DFT results

## (100) HfMoN2 surface (Pnma, orthorhombic), 8.1 Å film
r2SCAN meta-GGA results
near-Fermi-level density of states (DOS, window half-width ≈ 0.2 eV): 0.352 states/eV per atom

## Y3C2 (R-3m), (11-20) surface, 5.4 Å film
HSE06 hybrid DFT results
near-Fermi-level density of states (DOS, window half-width ≈ 0.2 eV): 0.189 states/eV per atom

## In2S3 (Cmc2_1, orthorhombic)
HSE06+D3 results
cell parameter a: 3.937 angstrom
cell parameter along the b axis: 19.30 angstrom
c-axis lattice parameter: 6.363 angstrom
ρ: 4.477 g/cc
mean nearest-neighbour distance: 2.472 angstrom
mean interlayer d-spacing: 9.648 angstrom
experiment: In2S3 (I41/amd): density = 4.63 g/cm³

## BaCo2N2, film, in (101) orientation,, about 8 Å thick (on the ordered crystal's own axes), with Cu for the outermost Co
WC results
near-Fermi-level density of states (DOS, window half-width ≈ 0.2 eV): 0.458 states/eV per atom
spin polarisation of the electronic states near the Fermi level: -23.66 %
maximum spin magnetic moment on a single atom: 0.749 μ_B

## ordered PtSe1.6Te0.4 (P-3m1, trigonal), neutral Pt self-interstitial (Pt_i), 45-atom cell
DFT-LDA results
near-Fermi-level density of states (DOS, window half-width ≈ 0.4 eV): 0.346 states/eV per atom

## Zr2Pt3Se10 (C2/m, monoclinic)
DFT-LDA results
harmonic mean of the directional hole effective masses: 1.337 m0

## NbVP (P31m, trigonal), substitutional Mn on the vanadium site (Mn_V), 1 in 9
r2SCAN meta-GGA results
substitutional energy: 0.72 eV

## Gd2O3 (C2/m, monoclinic)
SevenNet-0 (machine-learned potential) results
formation energy: -3.47 eV atom⁻¹
experiment: Gd2O3 (Ia-3): formation enthalpy = -434 kcal/mol, or -3.764 eV/atom (298 K)

## (110) ordered Zr0.8Ti0.2In surface (P4/mmm, tetragonal), 6.5 Å film
HSE06 hybrid DFT results
remark: doubtful: it includes the strain energy of another functional's geometry
surface energy per unit area: 1.42 J/m2

## Ru2B3 (P6_3/mmc, hexagonal), substitutional Br on the B site (Br_B) (6-fold site), 1 in 24
r2SCAN meta-GGA results
cell parameter a: 2.960 angstrom
c-axis lattice parameter: 12.83 angstrom
mean dopant–neighbour distance over the 6 closest atoms: 2.340 angstrom
volume change per atom: 4.071 %

## (010) YSc5P6 surface (C2/m, monoclinic), 11.3 Å film
r2SCAN meta-GGA results
near-Fermi-level density of states (DOS, window half-width ≈ 0.2 eV): 0.191 states/eV per atom

## Ti2Nb3CN4 (P-6m2, hexagonal)
r2SCAN meta-GGA results
cell parameter a: 2.957 angstrom
c-axis lattice parameter: 14.00 angstrom

## YZnGa2 (P4/mmm, tetragonal), neutral Zn antisite on the Y site (Zn_Y), 32-atom cell, from the pure elements
HSE06 hybrid DFT results
remark: doubtful: it includes the strain energy of another functional's geometry
E_form: 3.29 eV

## (110) ScRuNiZn surface (F-43m, cubic), 4.3 Å film
GGA-PBEsol results
computed band gap Eg: 0.00 eV

## GdNi4In (F-43m, cubic)
PBEsol+DMFT results
largest lasting magnetic moment of any d shell in the paramagnetic regime: 0.090 μ_B
largest unscreened (instantaneous) d-shell local moment: 1.014 μ_B
m*/m_band: 1.491

## Ti5Rh (P4/mmm, tetragonal), substitutional W on the Ti site (W_Ti) (next to 1 Rh and 12 Ti), 1 in 20
HSE06 hybrid DFT results
near-Fermi-level density of states (DOS, window half-width ≈ 0.4 eV): 0.759 states/eV per atom